Calculated properties

formula, symmetry, case, method, energy of the first inflection in the phosphorus K-edge XANES in the full core-hole (FCH) approximation [eV], photon energy of the first P K-edge NEXAFS peak (FCH) [eV], X-ray absorption cross section at the first maximum of the phosphorus K edge in the full-core-hole approximation [Mb], position of the phosphorus K-edge absorption maximum in the full core-hole (FCH) approximation [eV]
monoclinic RhMgP, "P2₁/c, no. 14", "element: P, hole: whole", "r2SCAN, with a whole hole", 2143.7, 2145.8, 0.195, 2145.8
tetragonal HoPO₄, "I4₁/amd, no. 141", "element: P, hole: whole", "r2SCAN, with a whole hole", 2151.2, 2151.7, 0.595, 2151.7